| compound | space group | case | theory | remark | result |
|---|---|---|---|---|---|
| AlF2⁻ formation by electron attachment to gas-phase AlF3 with loss of a neutral fluorine atom | - | - | CCSD(T)//ωB97X-D3(BJ) | not checked against measurements | thermochemical threshold Eth(0 K) 4.69 eV |
| HfRe2 | P63/mmc | r2SCAN structure | DFT-PBEsol | - | (ρ₀λ)_a, constant mean free path 12.9 ×10⁻¹⁶ Ω m²; ρλ along the c axis at constant λ 10.6 ×10⁻¹⁶ Ω m²; ratio λ/⟨σ⟩ of mean free path to direction-averaged conductivity (constant λ) 12.0 ×10⁻¹⁶ Ω m² |
| decomposition of adsorbed Co(CH3N(CH2)CH2CH2N(CH3)CH3) to an adsorbed Co atom and adsorbed CH3N(CH2)CH2CH2N(CH3)CH3 on the Si-terminated (111) surface of CoSi2 | - | - | r2SCAN+rVV10//rev-vdW-DF2 | this method puts whole depositions too far uphill | reaction energy at infinite separation of the adsorbed species 0.03 eV |
| wurtzite BeO | - | Hf-for-Be substitution, 1×10²⁰ cm⁻³ of defects in the +2 charge state, neglecting phonon-carrier scattering | PBEsol (partly with r2SCAN force constants) + T-matrix and Boltzmann transport | the same calculation in r2SCAN missed its lab check on dopants that give free carriers; the defect's scattering is probably a little low; rough, as a distortion around the defect is nearly unstable | mean defect scattering rate of 3 THz phonons 740 ns⁻¹; mean defect scattering rate of 4 THz phonons 210 ns⁻¹; mean defect scattering rate of 6 THz phonons 93 ns⁻¹; mean defect scattering rate of 8 THz phonons 96 ns⁻¹; mean defect scattering rate of 12 THz phonons 120 ns⁻¹; mean defect scattering rate of 16 THz phonons 130 ns⁻¹ |
| zinc-blende GaP | F-43m, #216 | Ge-for-P substitution, most stable configuration of each charge state | DD-r2SCAN | not checked against measurements | charge-state -1 relaxation volume, Fermi level pinned to the valence band edge 5.6 Å³; relaxation volume in charge state -1 with the Fermi level at the conduction band minimum 8.5 Å³; slope of defect formation energy vs. (001) biaxial tensile strain, charge state -1, Fermi level at VBM -37 meV/%; formation energy change per unit tensile strain under [110] uniaxial stress, q = -1, EF at the valence band maximum -18 meV/% |
| dangling bond on an N atom bonded to three Ga, near Si3N4/polar-GaN interfaces | - | 0.9 Å into the GaN from interface 2, the N face, (000-1), of GaN against Si3N4, total charge 0, reaction: N• + H2 → N-H + H | DFT-HSE06 | one path at one site in one model; the released atom ends up bonded, not free; not checked against measurements | ETS − E(DB⁰) − E(H2, gas) 0.83 eV; final-state energy relative to the isolated neutral dangling bond and gas-phase H2 -0.36 eV; reaction energy for infinitely separated reactants and products -0.21 eV |
| dimerized Ge(100) slab (2×1 reconstruction, one terminal H per dimer atom) | - | band of the Ge-H stretch of GeH bonded to three Ge (one mode per cell) at the reacting site before the step Ge-H* + HfCl4 → Ge-Cl* + HfHCl3, 1.3 nm² surface cell | r2SCAN+rVV10 | not checked against measurements; this method's intensities are noisy on Si and Ge, and weak ones by twofold or more | infrared intensity per cell for polarization perpendicular to the surface 28 km/mol |
| gas-phase dissociative electron attachment e⁻ + AuMe(PF3) → Au(PF3) + CH3⁻ | - | - | B2GP-PLYP-D3(BJ)//ωB97X-D3(BJ) | not checked against measurements | thermochemical threshold Eth(0 K) 3.39 eV |
| Te-I | - | As at a substitutional site | r2SCAN+rVV10 | - | arsenic Bader net charge at a total defect charge of -1 -0.05 e |
| gaseous MoOCl3 | - | name: trichlorooxomolybdenum | B2GP-PLYP-D3(BJ)//ωB97X-D3(BJ) | not checked against measurements | vertical ionization potential 8.61 eV; IP_ad 8.40 eV; E(neutral) − E(anion) with both at the neutral equilibrium geometry 2.34 eV; adiabatic EA 2.90 eV; VDE (anion) 3.23 eV |
| the reaction SiICH2CHCH2* → CH2CHCH2* + SiI* on Si-terminated IrSi(011) (axes b < a < c) | - | - | r2SCAN+rVV10//rev-vdW-DF2 | the same calculation in rev-vdW-DF2 missed its lab check | barrier height from the adsorbed reactant to the transition state 1.26 eV |
| bare Cu(111) | - | surface Cu atom (bonded to 9 Cu, and to O of the adsorbate; 0.1 Å above the adsorbate-free surface's top heavy atom; one of 4 alike) beside intact adsorbed O3, coverage 1.14 per nm² | r2SCAN+rVV10 | at best metastable, as a reacted form is lower | shortest Cu–Cu bond length 2.52 Å; maximum Cu–Cu bond length 2.62 Å; d(Cu–O_ads) 2.04 Å |